DFT-r2SCAN run on orthorhombic In2GaP3 (Imm2), [010], [001] shear strain component = +4.5% (remark: without LO-TO splitting) finished: highest zone-center phonon frequency = 368 cm-1
DFT-r2SCAN run on tetragonal TaNbO5 (I4mm) (remark: doubtful: it includes the strain energy of another functional's geometry) finished: formation energy = -2.76 eV/atom
PBE0@PBE run on ZrSn3S8, 2D slab, uniaxial strain ε_yy = -0.75%, y in-plane and ⊥ shortest lattice vector finished: ionization energy = 7.62 eV
GFN1-xTB (tight binding) run on tetragonal InGaPAs (P-4m2), -1.2% (110) biaxial strain finished: energy relative to the unstrained cell = 1.803 meV/atom, mean in-plane stress, positive in tension = -1.026 GPa